{"formula": "adsorbate-free Co(0001)", "case": "surface Co atom (bonded to 9 Co, and to N of the adsorbate; 0.2 Å above the adsorbate-free surface's top heavy atom) beside intact adsorbed HNMe2, surface coverage 1.19 nm⁻²", "xc": "r²SCAN on r²SCAN+rVV10 geometries", "Bader charge of Co (ground state) [e]": 0.15, "Bader charge of Co (with the core hole, counting its charge) [e]": 0.04, "local spin moment of Co (ground state) [μB]": 1.83, "local spin moment of Co (with the core hole) [μB]": 0.56}